Relaxed structures from a DFT study of interstitial Ge near the interface of HfO2/SiO2 on Si0.75Ge0.25(001) strained to Si

They can include metastable forms and reference structures, such as a clean host or a free molecule. Learned potentials proposed many of the starting structures, and made any amorphous part.

A periodic cell (Ge23H4Hf33O130Si100, charge +1, net moment 1 μB), relaxed in r2SCAN:
290
Lattice="10.8885 0 0 0 10.8885 0 1.0626 -0.3853 38.1647" pbc="T T T"
O 2.796 2.799 0.109
Si 4.022 3.875 0.218
Si 2.117 7.13 0.245
O 8.26 8.196 0.153
Si 9.443 9.314 0.179
Si 1.558 1.767 0.324
Si 4.104 9.488 0.3
Si 7.14 7.048 0.372
Si 7.394 1.725 0.504
Si 9.024 3.471 0.507
Ge 10.552 5.792 0.663
Si 0.256 8.213 1.452
Ge 2.795 0.088 1.559
Si 5.62 2.765 1.626
Si 3.071 5.532 1.638
Si 8.491 0.044 1.656
Ge 8.169 5.399 1.712
Ge 5.557 8.218 1.653
Ge 10.917 2.755 1.776
Si 4.268 1.373 2.98
Ge 1.559 4.21 2.996
Si 9.833 6.777 2.991
Si 1.535 9.516 3.005
Ge 7.008 9.614 2.992
Si 4.339 6.804 3.124
Si 9.751 1.276 3.192
Si 6.899 4.031 3.179
Si 5.605 0.036 4.396
Ge 2.918 2.731 4.388
Si 2.917 8.18 4.397
Ge 8.378 8.16 4.359
Si 8.356 2.688 4.465
Si 0.217 5.484 4.464
Si 5.647 5.461 4.527
Si 0.251 10.832 4.485
Si 1.583 1.351 5.825
Si 6.967 1.354 5.781
Si 4.257 4.094 5.806
Si 9.738 4.082 5.806
Si 1.569 6.841 5.784
Si 7.044 6.803 5.84
Si 4.285 9.538 5.79
Si 9.748 9.497 5.789
Ge 8.352 -0.018 7.15
Si 2.962 0.028 7.186
Si 0.207 2.714 7.181
Ge 5.609 2.71 7.168
Ge 2.91 5.47 7.185
Si 8.412 5.456 7.194
Ge 11.07 8.132 7.194
Si 5.66 8.181 7.178
Si 9.735 1.35 8.542
Si 4.29 1.358 8.603
Si 1.545 4.088 8.565
Ge 7 4.105 8.563
Si 4.322 6.806 8.563
Si 9.723 6.785 8.62
Si 7.009 9.518 8.579
Ge 1.571 9.553 8.563
Si 5.69 0.014 9.946
Si 11.036 -0.014 9.929
Si 2.948 2.779 9.92
Ge 8.358 2.681 9.966
Si 11.096 5.43 9.964
Si 5.635 5.455 9.964
Ge 2.965 8.161 9.972
Si 8.36 8.169 9.962
Si 1.552 1.381 11.149
Si 9.702 4.096 11.3
Si 1.562 6.789 11.339
Si 6.985 6.815 11.308
Si 4.374 9.549 11.303
Si 6.999 1.326 11.412
Si 4.31 4.099 11.374
Si 9.695 9.528 11.37
Ge 2.959 0.092 12.523
Ge 11.055 2.643 12.562
Si 2.976 5.519 12.717
Ge 8.334 5.458 12.71
Si 11.097 8.163 12.694
Si 8.334 -0.04 12.814
Si 5.661 2.715 12.778
Ge 5.681 8.178 12.764
Ge 1.562 4.057 13.897
Si 1.645 9.58 13.887
Si 4.287 1.315 14.093
Si 9.766 1.302 14.079
Si 9.745 6.833 14.091
Si 6.982 4.086 14.177
Si 4.234 6.897 14.198
Ge 7.032 9.509 14.367
Si 2.639 2.488 15.245
Si 10.921 5.197 15.249
Si 0.543 0.158 15.313
Si 8.71 2.951 15.336
Si 3.254 8.753 15.37
Si 5.052 10.402 15.419
Si 5.834 5.743 15.461
Si 8.252 7.817 15.639
O 1.567 1.358 15.747
O 9.818 4.085 15.805
O 7.063 6.732 15.888
H 0.807 5.808 16.348
O 3.064 3.296 16.582
O 8.174 2.173 16.666
O 11.183 10.223 16.712
H 5.294 -0.052 16.825
O 2.466 8.627 16.832
O 5.101 5.403 16.874
O 8.898 8.062 17.128
Si 1.269 9.343 17.693
O 6.474 3.547 18.028
Si 2.591 3.366 18.13
Si 7.853 2.706 18.165
O 1.065 3.958 18.233
O 10.028 5.89 18.152
Si 5.31 4.642 18.279
Si 9.782 7.477 18.37
O 11.215 8.229 18.388
O 2.684 1.883 18.737
O 9.223 3.451 18.654
O 3.825 4.205 18.798
Si 10.5 4.473 18.811
O 1.958 10.249 18.839
O 7.43 1.495 19.12
O 5.948 5.567 19.445
Si 2.063 0.744 19.683
O 8.995 7.717 19.792
O 0.562 1.269 20.04
O 6.662 10.06 20.131
Si 7.525 0.535 20.405
O 10.726 4.727 20.378
O 9.123 0.251 20.58
O 2.924 0.558 21.031
Si 6.383 5.18 20.96
Si 10.383 1.024 21.204
O 7.828 4.523 21.229
Si 9.191 7.981 21.386
Hf 5.994 8.791 21.464
O 5.28 4.146 21.586
O 6.378 6.652 21.663
O 10.363 8.946 21.732
O 7.073 1.201 21.797
O 3.248 5.746 21.815
O 10.023 2.408 22.048
Hf 9.711 4.454 21.985
O 4.143 8.22 22.039
O 9.319 6.572 22.24
O 7.851 8.563 22.21
O 2.846 3.13 22.316
Si 3.885 4.353 22.342
O 1.543 7.686 22.3
O 11.036 0.272 22.485
Si 3.007 7.173 22.521
O 5.385 10.269 22.725
Hf 3.142 1.024 22.941
O 11.286 4.807 23.296
Hf 0.687 9.224 23.272
O 2.577 9.945 23.442
Hf 7.574 6.627 23.486
Hf 6.572 0.841 23.683
O 4.898 1.951 23.731
O 1.583 1.805 23.885
O 3.835 4.586 24.001
O 6.463 4.998 23.972
Hf 10.428 1.531 24.103
O 8.853 4.854 24.103
O 8.401 1.975 24.156
O 3.338 7.194 24.198
O 5.872 7.605 24.193
Hf 1.839 3.82 24.321
Hf 4.432 9.181 24.272
O 11.455 7.819 24.809
Hf 10.424 6.024 24.881
O 8.724 7.445 24.938
O 10.628 10.594 24.882
O 6.212 10.139 25.039
Hf 5.031 5.913 25.133
O 3.707 0.332 25.203
Hf 7.498 3.597 25.162
O 10.99 3.067 25.406
O 1.372 5.471 25.618
O 6.573 1.662 25.696
Hf 4.534 2.196 25.863
O 2.708 3.004 26.05
O 5.582 4.004 26.086
Hf 2.147 7.309 26.156
O 3.706 8.765 26.176
O 6.693 6.265 26.474
O 3.752 6.016 26.66
O 8.597 9.761 26.67
O 9.782 5.986 26.758
Hf 6.815 -0.25 26.898
Hf 8.292 7.578 26.927
Hf 10.515 10.414 26.932
O 1.445 0.77 27
O 1.27 9.113 27.014
Hf 3.012 10.47 27.041
O 7.988 3.747 27.057
O 9.915 1.446 27.18
Hf 0.929 2.71 27.298
O 4.677 0.891 27.501
O 6.487 8.808 27.696
Hf 6.5 4.908 28.038
O 1.929 6.892 28.219
O 9.966 7.934 28.169
O 7.256 1.124 28.339
O 10.38 3.905 28.356
Hf 8.867 2.486 28.52
O 2.229 3.782 28.471
O 4.892 3.666 28.61
Hf 3.369 5.463 28.637
O 8.016 6.159 28.7
Hf 9.948 5.848 28.892
O 5.214 6.383 28.996
O 2.759 9.712 29.005
O 10.609 10.326 29.021
Hf 0.826 8.505 29.118
Hf 5.587 1.873 29.344
O 0.911 1.86 29.503
Hf 5.763 8.321 29.521
O 7.286 3.456 29.552
O 5.396 10.476 29.799
O 3.719 1.501 30.05
Hf 2.344 2.961 30.347
O 11.055 6.934 30.269
O 9.26 1.867 30.424
O 2.889 5.109 30.53
O 7.381 8.202 30.504
Hf 10.886 0.482 30.727
Hf 3.591 10.358 30.65
O 9.527 4.65 30.9
O 4.393 8.461 31.019
O 0.919 9.357 31.031
O 5.845 2.487 31.392
Hf 7.918 3.229 31.532
O 1.937 0.856 31.753
O 1.048 3.681 31.813
Si 10.568 4.495 32.115
Si 7.705 8.406 32.071
O 3.497 3.38 32.22
O 7.066 4.917 32.215
Hf 11.157 7.86 32.269
O 9.875 0.083 32.431
O 2.386 7.208 32.399
O 9.164 7.851 32.361
O 7.447 9.953 32.445
Hf 2.504 5.181 32.593
Si 4.824 2.597 32.661
O 7.805 1.707 32.797
O 11.224 5.808 32.781
O 3.214 9.838 32.834
O 6.493 7.587 32.887
Si 8.399 0.239 33.062
Si 2.742 0.471 33.133
O 4.249 1.125 33.063
O 4.72 5.939 33.081
Hf 4.062 7.952 33.06
O 9.752 3.582 33.227
Si 6.368 5.935 33.218
O 5.427 3.32 34.002
O 11.214 8.702 34.08
O 1.914 0.77 34.457
O 2.446 5.205 34.57
O 7.189 5.838 34.634
O 8.245 0.038 34.69
Si 9.963 3.415 34.875
O 3.435 7.645 34.941
O 11.496 2.883 35.231
O 8.785 2.473 35.432
O 9.283 7.444 35.402
O 3.472 2.534 35.5
Si 5.099 2.786 35.516
O 9.619 4.884 35.455
Si 10.775 8.126 35.505
Si 1.941 1.949 35.572
Si 8.483 6.051 35.594
Si 2.478 6.477 35.554
Si 7.785 1.212 35.692
O 6.176 1.554 35.661
O 11.862 6.992 35.912
O 5.434 3.77 36.787
O 10.796 9.212 36.757
O 1.833 1.262 37.044
O 2.958 5.923 37.024
O 7.841 6.011 37.096
O 8.079 0.72 37.205
H 10.543 3.466 37.321
H 5.869 9.711 37.308
O 4.09 7.997 37.917

A periodic cell (Ge23H4Hf33O130Si100, charge +1, net moment 1 μB), relaxed in r2SCAN:
290
Lattice="10.8885 0 0 0 10.8885 0 1.0626 -0.3853 38.1647" pbc="T T T"
O 2.845 2.761 0.076
O 8.319 8.17 0.15
Si 4.058 3.843 0.215
Ge 10.276 4.736 0.168
Si 9.513 9.269 0.182
Si 1.575 1.783 0.341
Si 2.034 7.058 0.283
Si 4.064 9.45 0.306
Si 7.176 7.054 0.393
Si 7.294 1.553 0.471
Si 0.263 8.124 1.494
Si 8.543 0.023 1.641
Ge 2.785 0.081 1.581
Si 5.606 2.69 1.641
Si 3.097 5.5 1.645
Ge 0.098 2.924 1.734
Ge 8.286 5.448 1.743
Ge 5.588 8.246 1.662
Si 4.244 1.361 3.005
Si 9.827 6.81 2.98
Si 1.495 9.525 2.981
Ge 7.059 9.615 3.004
Si 9.762 1.405 3.084
Si 6.915 4.049 3.087
Ge 1.645 4.193 3.053
Si 4.341 6.83 3.102
Si 0.235 0.027 4.422
Si 5.627 0.042 4.4
Si 8.35 2.735 4.425
Si 0.231 5.504 4.442
Si 2.911 8.214 4.379
Ge 8.427 8.167 4.399
Ge 2.962 2.739 4.46
Si 5.67 5.475 4.481
Si 1.571 1.369 5.826
Si 6.986 1.388 5.758
Si 4.303 4.133 5.812
Si 9.744 4.109 5.78
Si 7.047 6.821 5.825
Si 1.573 6.87 5.763
Si 4.291 9.55 5.779
Si 9.758 9.577 5.769
Si 2.967 0.046 7.179
Ge 8.359 0.025 7.157
Si 0.204 2.744 7.179
Ge 5.642 2.739 7.178
Ge 2.918 5.5 7.178
Si 8.421 5.48 7.184
Si 5.663 8.193 7.175
Ge 11.082 8.187 7.173
Si 9.737 1.386 8.546
Si 4.297 1.385 8.588
Si 1.551 4.117 8.554
Ge 7.024 4.133 8.568
Si 4.325 6.831 8.561
Si 9.732 6.826 8.593
Si 7.012 9.543 8.565
Ge 1.583 9.578 8.563
Si 5.693 0.038 9.942
Si 11.042 0.014 9.933
Si 2.954 2.805 9.914
Ge 8.369 2.709 9.989
Si 5.641 5.479 9.969
Si 11.102 5.467 9.953
Ge 2.971 8.184 9.983
Si 8.366 8.197 9.954
Si 1.56 1.408 11.145
Si 9.715 4.133 11.299
Si 1.565 6.814 11.34
Si 6.994 6.843 11.302
Si 4.382 9.573 11.301
Si 7 1.347 11.413
Si 4.314 4.12 11.372
Si 9.698 9.553 11.367
Ge 2.961 0.116 12.533
Ge 11.067 2.672 12.57
Si 2.979 5.54 12.72
Ge 8.338 5.484 12.72
Si 11.097 8.186 12.699
Si 8.337 -0.019 12.818
Si 5.662 2.738 12.783
Ge 5.69 8.202 12.773
Ge 1.568 4.085 13.906
Si 1.647 9.6 13.888
Si 4.29 1.337 14.098
Si 9.771 1.326 14.075
Si 9.748 6.857 14.098
Si 6.986 4.107 14.178
Si 4.237 6.92 14.197
Ge 7.036 9.533 14.373
Si 0.543 0.177 15.32
Si 2.638 2.509 15.257
Si 8.713 2.969 15.344
Si 10.924 5.22 15.263
Si 3.253 8.773 15.375
Si 5.054 10.426 15.428
Si 5.834 5.762 15.47
O 1.565 1.379 15.75
Si 8.255 7.837 15.651
O 9.821 4.104 15.806
O 7.063 6.753 15.89
H 0.807 5.83 16.363
O 3.064 3.311 16.594
O 8.175 2.187 16.669
O 11.182 10.236 16.713
H 5.298 -0.031 16.834
O 2.463 8.641 16.833
O 5.101 5.419 16.88
O 8.898 8.077 17.138
Si 1.267 9.357 17.699
O 6.47 3.557 18.023
Si 2.588 3.38 18.144
Si 7.849 2.716 18.171
O 1.062 3.973 18.238
O 10.027 5.902 18.157
Si 5.31 4.654 18.286
Si 9.781 7.489 18.382
O 11.213 8.242 18.391
O 2.681 1.897 18.748
O 9.22 3.463 18.653
O 3.824 4.22 18.804
Si 10.496 4.485 18.821
O 1.959 10.265 18.837
O 7.425 1.504 19.123
O 5.953 5.574 19.448
Si 2.062 0.754 19.694
O 8.991 7.726 19.799
O 0.559 1.274 20.046
O 6.658 10.065 20.133
Si 7.52 0.541 20.409
O 10.721 4.737 20.387
O 9.119 0.259 20.578
O 2.924 0.561 21.037
Si 6.383 5.185 20.967
Si 10.378 1.029 21.21
O 7.826 4.523 21.229
Si 9.186 7.987 21.395
Hf 5.989 8.798 21.472
O 5.277 4.152 21.586
O 6.38 6.658 21.667
O 10.361 8.949 21.733
O 7.069 1.204 21.801
O 3.242 5.747 21.814
Hf 9.706 4.457 21.996
O 4.14 8.22 22.032
O 10.019 2.413 22.052
O 9.312 6.576 22.244
O 7.848 8.572 22.218
O 2.845 3.13 22.317
Si 3.88 4.356 22.344
O 1.54 7.689 22.299
O 11.028 0.273 22.49
Si 3.003 7.175 22.521
O 5.377 10.274 22.729
Hf 3.142 1.025 22.951
O 11.284 4.808 23.301
Hf 0.684 9.224 23.277
O 2.573 9.944 23.443
Hf 7.571 6.633 23.496
Hf 6.568 0.842 23.69
O 4.895 1.954 23.738
O 1.579 1.805 23.886
O 3.83 4.591 24.002
O 6.46 5.001 23.972
Hf 10.423 1.529 24.112
O 8.85 4.854 24.104
O 8.398 1.974 24.158
O 3.336 7.197 24.196
O 5.868 7.609 24.196
Hf 1.837 3.819 24.326
Hf 4.426 9.184 24.279
O 11.452 7.816 24.809
Hf 10.421 6.022 24.889
O 8.723 7.443 24.947
O 10.624 10.591 24.885
O 6.21 10.138 25.041
Hf 5.027 5.914 25.136
O 3.704 0.33 25.204
Hf 7.492 3.597 25.165
O 10.986 3.066 25.41
O 1.37 5.469 25.621
O 6.57 1.661 25.7
Hf 4.531 2.193 25.875
O 2.704 3.001 26.051
O 5.577 4.003 26.082
Hf 2.144 7.307 26.16
O 3.702 8.764 26.18
O 6.69 6.259 26.475
O 3.747 6.014 26.659
O 8.592 9.754 26.678
O 9.782 5.98 26.765
Hf 6.809 -0.257 26.904
Hf 8.287 7.572 26.939
Hf 10.509 10.409 26.938
O 1.44 0.766 27.001
O 1.264 9.107 27.017
Hf 3.006 10.466 27.049
O 7.983 3.741 27.058
O 9.909 1.442 27.18
Hf 0.922 2.704 27.305
O 4.674 0.88 27.503
O 6.477 8.802 27.697
Hf 6.495 4.9 28.041
O 1.927 6.888 28.22
O 9.959 7.925 28.179
O 7.25 1.117 28.342
O 10.373 3.897 28.363
Hf 8.86 2.477 28.526
O 2.224 3.773 28.471
O 4.889 3.653 28.603
Hf 3.362 5.454 28.638
O 8.013 6.146 28.702
Hf 9.944 5.839 28.901
O 5.206 6.373 28.995
O 2.753 9.708 29.008
O 10.605 10.318 29.023
Hf 0.821 8.496 29.124
Hf 5.58 1.862 29.351
O 0.902 1.855 29.504
Hf 5.743 8.313 29.521
O 7.282 3.452 29.554
O 5.388 10.473 29.803
O 3.71 1.497 30.049
O 11.054 6.922 30.273
O 9.252 1.857 30.426
Hf 2.335 2.957 30.353
O 2.877 5.103 30.527
O 7.366 8.167 30.488
Hf 10.883 0.473 30.73
Hf 3.582 10.353 30.659
O 9.523 4.633 30.925
O 4.38 8.458 31.023
O 0.915 9.349 31.033
O 5.841 2.48 31.393
Hf 7.911 3.227 31.536
O 1.929 0.851 31.756
O 1.044 3.671 31.826
Si 10.562 4.476 32.143
Si 7.694 8.401 32.05
O 3.495 3.378 32.21
O 7.064 4.915 32.221
O 9.157 7.86 32.348
Hf 11.15 7.851 32.277
O 9.867 0.074 32.426
O 2.377 7.202 32.404
O 7.434 9.959 32.377
Hf 2.5 5.177 32.599
Si 4.818 2.596 32.662
O 7.803 1.706 32.805
O 11.214 5.798 32.796
O 3.205 9.837 32.842
O 6.489 7.592 32.882
Si 8.382 0.225 33.035
Si 2.733 0.471 33.14
O 4.241 1.124 33.061
O 4.713 5.941 33.066
Hf 4.049 7.949 33.075
Si 6.36 5.939 33.217
O 9.757 3.551 33.255
O 5.417 3.329 33.996
O 11.224 8.694 34.08
O 1.906 0.776 34.462
O 2.462 5.186 34.568
O 7.164 5.85 34.639
O 8.201 -0.024 34.65
Si 9.958 3.374 34.903
O 3.438 7.624 34.951
O 11.499 2.884 35.272
O 9.304 7.419 35.378
O 8.85 2.343 35.484
O 3.473 2.534 35.5
Si 5.099 2.787 35.512
O 9.54 4.834 35.466
Si 10.793 8.104 35.503
O 6.171 1.549 35.622
Si 1.946 1.942 35.594
Si 8.459 6.058 35.6
Si 2.487 6.448 35.571
Si 7.755 1.125 35.684
O 11.865 6.958 35.9
O 5.458 3.76 36.782
O 10.836 9.187 36.756
O 2.961 5.889 37.03
O 1.855 1.24 37.059
O 7.809 6.105 37.096
O 7.935 0.533 37.181
H 5.765 9.644 37.264
H 8.168 3.842 37.554
O 4.043 7.935 38.022
Si 9.371 3.187 38.133

A periodic cell (Ge23H4Hf33O130Si100, charge +1, net moment 1 μB), relaxed in r2SCAN:
290
Lattice="10.8885 0 0 0 10.8885 0 1.0626 -0.3853 38.1647" pbc="T T T"
O 2.795 2.782 0.078
O 8.253 8.159 0.107
Si 4.029 3.846 0.228
Si 9.46 9.249 0.223
Si 1.569 1.737 0.327
Si 4.123 9.448 0.316
Si 7.161 6.993 0.412
Si 2.094 7.158 0.364
Si 7.403 1.704 0.54
Si 9.02 3.438 0.555
Si 0.231 8.105 1.496
Ge 2.793 0.053 1.561
Si 5.616 2.742 1.638
Si 8.494 0.007 1.675
Ge 8.269 5.375 1.714
Si 3.079 5.504 1.651
Ge 5.58 8.19 1.678
Ge 10.93 2.737 1.766
Si 4.247 1.361 2.974
Ge 1.53 4.213 2.996
Si 9.786 6.761 2.971
Si 1.488 9.515 2.993
Ge 7.017 9.59 3.027
Si 6.884 4.075 3.137
Si 4.321 6.807 3.141
Si 9.742 1.282 3.191
Si 5.591 0.034 4.396
Ge 2.898 2.737 4.377
Si 8.322 2.708 4.436
Ge 8.399 8.134 4.382
Si 2.887 8.198 4.389
Si 0.182 5.497 4.45
Si 5.636 5.463 4.53
Si 0.237 10.842 4.493
Si 1.562 1.368 5.826
Si 6.955 1.365 5.769
Si 4.236 4.101 5.799
Si 9.712 4.085 5.792
Si 1.545 6.848 5.771
Si 7.026 6.814 5.847
Si 4.265 9.541 5.788
Si 9.728 9.511 5.797
Ge 8.336 -0.002 7.149
Si 2.947 0.04 7.18
Ge 5.591 2.714 7.159
Si 11.074 2.729 7.179
Ge 2.887 5.479 7.176
Si 8.394 5.461 7.19
Ge 11.055 8.142 7.191
Si 5.64 8.187 7.181
Si 9.715 1.364 8.542
Si 4.275 1.367 8.6
Si 1.524 4.101 8.562
Ge 6.981 4.112 8.557
Si 4.299 6.814 8.56
Si 9.707 6.793 8.615
Si 6.991 9.531 8.575
Ge 1.555 9.564 8.559
Si 5.674 0.024 9.945
Si 11.019 -0.002 9.924
Si 2.931 2.79 9.913
Ge 8.34 2.694 9.965
Si 11.08 5.444 9.964
Si 5.616 5.465 9.958
Ge 2.948 8.172 9.97
Si 8.344 8.18 9.956
Si 1.537 1.392 11.144
Si 9.685 4.109 11.297
Si 1.546 6.803 11.34
Si 6.969 6.826 11.301
Si 4.358 9.558 11.301
Si 6.984 1.337 11.411
Si 4.293 4.109 11.37
Si 9.679 9.539 11.365
Ge 2.943 0.103 12.52
Ge 11.041 2.655 12.556
Si 2.962 5.53 12.714
Ge 8.319 5.472 12.705
Si 11.082 8.178 12.694
Si 8.321 -0.029 12.812
Si 5.645 2.727 12.774
Ge 5.668 8.188 12.762
Ge 1.548 4.068 13.893
Si 1.631 9.592 13.888
Si 4.273 1.325 14.088
Si 9.756 1.314 14.077
Si 9.73 6.845 14.089
Si 6.97 4.098 14.171
Si 4.222 6.906 14.196
Ge 7.02 9.52 14.364
Si 2.628 2.499 15.239
Si 10.908 5.209 15.243
Si 0.533 0.174 15.313
Si 8.701 2.966 15.328
Si 3.244 8.763 15.364
Si 5.039 10.412 15.415
Si 5.827 5.754 15.457
Si 8.24 7.829 15.637
O 1.556 1.374 15.755
O 9.806 4.099 15.809
O 7.051 6.744 15.896
H 0.792 5.82 16.345
O 3.064 3.307 16.578
O 8.165 2.19 16.665
O 11.175 10.24 16.718
H 5.276 -0.042 16.822
O 2.459 8.637 16.832
O 5.102 5.406 16.877
O 8.887 8.07 17.132
Si 1.262 9.354 17.688
Si 2.593 3.376 18.122
O 6.473 3.554 18.057
Si 7.855 2.715 18.163
O 1.066 3.966 18.233
O 10.024 5.9 18.161
Si 5.308 4.651 18.281
Si 9.778 7.489 18.366
O 11.208 8.242 18.392
O 2.687 1.893 18.734
O 9.225 3.458 18.661
O 3.823 4.213 18.802
Si 10.501 4.481 18.805
O 1.953 10.255 18.842
O 7.447 1.496 19.118
O 5.942 5.58 19.451
Si 2.064 0.753 19.674
O 8.997 7.726 19.799
O 0.566 1.282 20.041
O 6.672 10.067 20.136
Si 7.535 0.544 20.404
O 10.731 4.732 20.377
O 9.13 0.254 20.597
O 2.926 0.569 21.026
Si 6.386 5.186 20.959
Si 10.393 1.032 21.205
O 7.833 4.535 21.237
Si 9.197 7.987 21.389
Hf 6.003 8.793 21.458
O 5.289 4.149 21.593
O 6.38 6.655 21.672
O 10.364 8.954 21.748
O 7.077 1.213 21.795
O 3.257 5.753 21.823
Hf 9.719 4.462 21.978
O 10.032 2.414 22.056
O 4.154 8.228 22.062
O 9.329 6.578 22.248
O 7.854 8.564 22.216
O 2.849 3.14 22.32
Si 3.893 4.358 22.345
O 1.552 7.693 22.309
O 11.056 0.282 22.486
Si 3.015 7.178 22.531
O 5.4 10.27 22.725
Hf 3.145 1.03 22.93
O 11.293 4.813 23.3
Hf 0.697 9.234 23.276
O 2.589 9.954 23.447
Hf 7.58 6.628 23.486
Hf 6.58 0.847 23.676
O 4.902 1.952 23.73
O 1.595 1.812 23.893
O 3.846 4.588 24.007
O 6.47 4.999 23.982
Hf 10.438 1.541 24.099
O 8.861 4.86 24.111
O 8.411 1.979 24.161
O 3.344 7.195 24.209
O 5.881 7.604 24.207
Hf 1.847 3.827 24.321
Hf 4.444 9.184 24.271
O 11.464 7.829 24.817
Hf 10.434 6.032 24.878
O 8.731 7.449 24.94
O 10.639 10.605 24.885
O 6.224 10.143 25.039
Hf 5.039 5.916 25.14
O 3.719 0.336 25.215
Hf 7.51 3.602 25.165
O 11 3.073 25.41
O 1.38 5.478 25.622
O 6.581 1.668 25.695
Hf 4.541 2.201 25.857
O 2.717 3.014 26.058
O 5.592 4.008 26.1
Hf 2.155 7.316 26.159
O 3.716 8.77 26.181
O 6.701 6.274 26.485
O 3.76 6.019 26.67
O 8.614 9.766 26.674
O 9.792 5.995 26.761
Hf 6.834 -0.239 26.891
Hf 8.306 7.581 26.926
Hf 10.531 10.425 26.931
O 1.46 0.778 27.009
O 1.282 9.12 27.023
Hf 3.029 10.477 27.044
O 7.999 3.754 27.063
O 9.929 1.454 27.185
Hf 0.942 2.719 27.297
O 4.689 0.905 27.506
O 6.502 8.821 27.7
Hf 6.512 4.916 28.042
O 1.935 6.897 28.227
O 9.978 7.936 28.183
O 7.267 1.133 28.339
O 10.392 3.913 28.36
Hf 8.879 2.494 28.522
O 2.237 3.793 28.482
O 4.9 3.685 28.629
Hf 3.382 5.473 28.642
O 8.029 6.162 28.708
Hf 9.961 5.855 28.895
O 5.224 6.399 29.006
O 2.773 9.715 29.014
O 10.621 10.331 29.027
Hf 0.837 8.513 29.121
Hf 5.599 1.884 29.342
O 0.919 1.866 29.511
Hf 5.787 8.332 29.519
O 7.297 3.46 29.555
O 5.411 10.483 29.807
O 3.729 1.509 30.047
O 11.068 6.939 30.285
O 9.273 1.874 30.429
Hf 2.352 2.963 30.35
O 2.894 5.125 30.544
O 7.401 8.209 30.513
Hf 10.892 0.487 30.732
Hf 3.605 10.375 30.651
O 9.544 4.658 30.912
O 4.415 8.468 31.027
O 0.926 9.359 31.04
O 5.856 2.489 31.394
Hf 7.929 3.232 31.533
O 1.947 0.859 31.749
O 1.059 3.68 31.828
Si 10.58 4.498 32.129
Si 7.721 8.413 32.08
O 3.511 3.384 32.221
O 7.068 4.924 32.204
Hf 11.17 7.856 32.263
O 9.885 0.082 32.44
O 2.406 7.213 32.416
O 9.181 7.86 32.379
O 7.457 9.956 32.459
Hf 2.523 5.181 32.587
Si 4.837 2.596 32.665
O 7.818 1.71 32.793
O 11.252 5.806 32.798
O 3.22 9.838 32.83
O 6.508 7.588 32.893
Hf 4.093 7.969 33.03
Si 8.409 0.245 33.074
Si 2.748 0.472 33.132
O 4.257 1.121 33.051
O 4.728 5.953 33.086
O 9.747 3.607 33.243
Si 6.377 5.933 33.215
O 5.433 3.316 34.007
O 11.25 8.667 34.105
O 1.914 0.757 34.452
O 2.522 5.229 34.589
O 7.192 5.818 34.632
O 8.255 0.049 34.7
Si 9.957 3.404 34.888
O 3.461 7.71 34.965
O 11.49 2.862 35.208
O 8.752 2.492 35.42
O 9.274 7.425 35.406
O 3.464 2.534 35.478
Si 5.094 2.781 35.525
O 9.637 4.888 35.492
Si 2.553 6.52 35.523
Si 10.741 8.133 35.512
Si 1.941 1.931 35.578
Si 8.456 6.037 35.621
Si 7.779 1.213 35.715
O 6.168 1.545 35.666
O 11.834 6.907 35.878
O 5.419 3.774 36.785
O 10.84 9.156 36.783
O 1.839 1.236 37.037
O 2.817 5.973 37.08
O 7.822 5.992 37.111
O 8.092 0.729 37.217
H 10.49 3.294 37.32
H 5.869 9.664 37.307
Ge 11.611 5.466 37.421
O 4.122 7.932 37.926
